{"formula": "CaCd7O8", "sg": "P-6m2", "xc": "r2SCAN", "elastic shear modulus [GPa]": 26, "E-modulus [GPa]": 73}
{"formula": "Sb3AsTe6", "sg": "P21/m", "case": "Na in an interstitial position", "xc": "a hydrogen-like model (on r²SCAN+rVV10's band mass)", "remark": "a hydrogen-like estimate", "depth of the donor charge transition level from the CBM [eV]": 0.00, "energy separation between the deepest defect level and the nearest band edge [eV]": 0.00}
{"formula": "Rh3B", "sg": "Cmcm", "xc": "r2SCAN", "maximum local moment m_max [μB]": 0.43, "saturation magnetisation μ_0M_s [T]": 0.31, "magnitude of the spin polarisation P at the Fermi energy [%]": 4, "energy advantage of parallel spin alignment over the best alternative arrangement [meV per magnetic atom]": 6}
{"formula": "Hf3C2O (2 0 -3) surface", "sg": "C2/m", "xc": "r2SCAN", "surface energy γ [J/m2]": 2.0}
{"formula": "Sr2VCl6", "sg": "P321", "xc": "r2SCAN", "ρ [g/cm^3]": 2.81, "energy above the convex hull of competing phases [meV per atom]": 47, "cohesive energy per atom [eV atom⁻¹]": 4.21}
{"formula": "Co24Pt5 (1 1 0) surface", "sg": "I-43m", "xc": "r2SCAN", "surface energy γ [J/m2]": 2.3}
{"formula": "stannite-type Cu2CdSiTe4", "xc": "the study of doping limits (r²SCAN, against HSE06's band edges)", "n-type doping limit below the CBM [eV]": 0.70, "p-type pinning level E_pin − E_VBM [eV]": -0.05, "doping limit (lesser of n-type and p-type) [eV]": -0.05}
{"formula": "Cd2TeO5", "sg": "C2/c", "case": "neutral O vacancy", "xc": "r2SCAN", "change in total supercell magnetisation on introducing a vacancy [μB]": 0.00}
{"formula": "Cs3PrSb2O6", "sg": "P-3m1", "xc": "r2SCAN", "elastic shear modulus [GPa]": 22, "E-modulus [GPa]": 55}
{"formula": "Ho3PbN (1 0 0) surface", "sg": "Pm-3m", "xc": "r2SCAN", "surface energy γ [J/m2]": 0.9}
{"formula": "Y2NpRu3 (10-12) surface", "sg": "P63/mmc", "xc": "r2SCAN", "r2SCAN E_ads(H2O, molecular) [eV]": -1.00}
{"formula": "ullmannite-type PdSbS", "sg": "P213", "xc": "r2SCAN", "formation energy per atom [eV atom⁻¹]": -0.4}